Computed values

Formula; Space group; System; Method; Remark; Result; experiment
Y₂SiTe; I4₁/amd, tetragonal; -; r2SCAN+rVV10; -; formation enthalpy -1.26 eV/atom; -
Ba₇SrTi₈O₂₄; I4mm, tetragonal; -; an optimally tuned hybrid (PBE-based); -; "tuned amount of Fock exchange in the short range 21.4 %; Wannier spread Ω of the orbital used for tuning 1.55 Å²"; -
(001)-oriented Cu₄TeSe₅ surface; Pmmn, orthorhombic; -; r²SCAN; -; γ_surf 0.25 J m⁻²; -
Ba₂Ni₂Zn; R-3m, rhombohedral; -; r²SCAN; -; cell volume per atom 28.9 Å³/atom; -
(20-1)-oriented Ti₂Si₂O₇ surface; C2/m, monoclinic; -; r²SCAN; -; γ_surf 1.10 J m⁻²; -
zinc-blende beryllium polonide; -; -; r²SCAN; -; "density 7.14 g/cm^3; E_hull (compound itself excluded from the hull) -121 meV/atom; cohesion energy 3.12 eV/atom"; density = 7.3 g/cm³ (sphalerite)
Er₃O₂F₅; Pnma, orthorhombic; -; r2SCAN+rVV10; -; formation enthalpy -4.47 eV/atom; -
HfTiN₂; R-3m, rhombohedral; -; r²SCAN; -; formation enthalpy -1.91 eV/atom; -
Sr₂NbO₄Cl; Pbcm, orthorhombic; -; DD-r2SCANH with spin-orbit coupling; -; computed bandgap 7.37 eV; -
(10-14)-oriented GaAlO₃ surface; R32, rhombohedral; -; r²SCAN; -; γ_surf 1.68 J m⁻²; -
AgCuZnGeTe₄; I-4, tetragonal; -; HSE06+D3; -; formation enthalpy -0.18 eV/atom; -
RbSrNb₂O₆; P4/mmm, tetragonal; -; r2SCAN+rVV10; -; cell volume per atom 13.1 Å³/atom; -
(110)-oriented CsCl-type iron rhodium surface; -; -; r²SCAN; -; work function φ 4.79 eV; -
(010)-oriented MoRu₃P₂ surface; Pmn2₁, orthorhombic; -; r²SCAN; -; work function φ 4.80 eV; -
BeSiAsP; Cc; (010) surface; r2SCAN+rVV10; -; γ_surf 1.24 J m⁻²; -
CaAu4Cd2; I4/mmm; -; r²SCAN; -; "density 12.30 g/cm^3; E_hull (compound itself excluded from the hull) -21 meV/atom; cohesion energy 3.04 eV/atom; electronic density of states at the Fermi level N(EF) 0.27 per eV per atom"; -
barium metavanadate; C222, orthorhombic; -; r2SCAN+rVV10; -; cell volume per atom 15.5 Å³/atom; -
(111)-oriented La₂₄In₇BO₄₈ surface; Cm, monoclinic; -; r²SCAN; may be polar; γ_surf 1.03 J m⁻²; -
BiCuS; Pnma, orthorhombic; -; r2SCAN+rVV10; -; formation enthalpy -0.16 eV/atom; -
Mg₄CdSe₅; P3m1, trigonal; Au substituting for Mg (Au_Mg); the study of a defect (r2SCAN+rVV10, against HSE06's band edges, with one trapped carrier's self-interaction removed); -; mid-gap defect formation energy in the most favourable chemical-potential limit 0.88 eV; -
Y2Rh3Ga; R-3m; -; r²SCAN; -; "density 8.68 g/cm^3; E_hull (compound itself excluded from the hull) -10 meV/atom; cohesion energy 5.47 eV/atom; electronic density of states at the Fermi level N(EF) 0.45 per eV per atom"; -
MgCd₃Te₄; P-43m, cubic; P substituting for Te (P_Te); r2SCAN+rVV10, against HSE06's band edges; -; "acceptor ionization energy ΔEA from the valence band edge 0.25 eV; deepest defect transition level, from the nearer of the VBM and CBM 0.25 eV; defect emission peak energy 1.47 eV; classical capture barrier height in the configuration coordinate diagram 1.96 eV"; -
barium cadmium niobate; P-3m1, trigonal; -; r²SCAN; -; bulk modulus B0 141 GPa; -
defect chalcopyrite mercury gallium telluride; I-4, tetragonal; -; r2SCAN+rVV10; -; cell volume per atom 31.8 Å³/atom; -
OsSi4P4; P1; -; r2SCAN+rVV10; -; cell volume per atom 16.8 Å³/atom; -
wurtzite magnesium selenide; P6₃mc, hexagonal; -; HSE06; -; "computed min. direct gap 3.68 eV; computed fundamental gap including spin–orbit effects 3.56 eV"; MgSe (zinc blende, F-43m): band gap = 4.05 eV (300 K)
Ag₁₆Hg₈Ge₇TcO₃₂; P2, monoclinic; -; r²SCAN; -; formation enthalpy -0.78 eV/atom; -
Ga₁₀Ge₂O₁₉; Cmc2₁, orthorhombic; -; r²SCAN; -; "density 5.03 g/cm^3; E_hull (compound itself excluded from the hull) 60 meV/atom; cohesion energy 4.88 eV/atom"; -
(112)-oriented Pd₃Cu surface; I4/mmm, tetragonal; -; r²SCAN; -; γ_surf 1.52 J m⁻²; -
TbAsS; Pnma; -; r²SCAN; -; cell volume per atom 20.9 Å³/atom; -
Hf₂MoSi₂; P4/mbm, tetragonal; -; r²SCAN; -; CO adsorption energy (r2SCAN) -2.493 eV; -
SrBiO3; P21/c; -; r²SCAN; -; magnetic moment 0.00 μ_B/atom; -